Q: What does HSE06+D3 give for CBi2 in P-3m1, No. 164?
A: The mean atomic volume is 25.5 Å³ per atom.

Q: What does r²SCAN+rVV10 give for InMg4PSe4 in P3m1, No. 156?
A: The mean atomic volume is 21.4 Å³ per atom.

Q: What does r²SCAN+U give for V2RuO6 in P-1, No. 2?
A: The mean atomic volume is 11.8 Å³ per atom.

Task: estimate the r²SCAN+rVV10 result for Mn3ScP3 in Cm, No. 8.
Answer: mean atomic volume 15.0 Å³ per atom

Task: estimate the r2SCAN result for VSi3C4 in P-43m, No. 215.
Answer: mean atomic volume 10.8 Å³ per atom

Q: What does r²SCAN+rVV10 give for GaCuCs2At6 in Cm, No. 8?
A: The mean atomic volume is 43.7 Å³ per atom.

Q: What does r2SCAN give for Mo4NiMg3N8 in P63/mmc, No. 194?
A: The mean atomic volume is 9.6 Å³ per atom.

Q: What does r2SCAN give for IrCuO3 in P-1, No. 2?
A: The mean atomic volume is 10.5 Å³ per atom.